Calculated properties

Crystal  Space group  lab value  Theory  Remark  Result
Cu3ZnW4O16  P1  -  r2SCAN  -  elastic constant (C45) 4.5 GPa; elastic constant (C46) 2.2 GPa; elastic constant (C56) 1.3 GPa
Dy4Si3S12  P2_1/c  density 4.341 g/cm³ (monoclinic, single crystal, calculated from X-ray cell)  r2SCAN  4f levels left out  energy above hull 0.0 meV/atom; density 4.26 g/cm³
Sn2Nb2O7  C2/m  -  r2SCAN  -  mean Bader basin volume (Sn) 20.0 Å³; mean Bader basin volume (Nb) 10.2 Å³; mean Bader basin volume (O) 13.8 Å³
MgZr5Sn3  P63/mcm  -  r2SCAN  -  volume 21.9 Å³/atom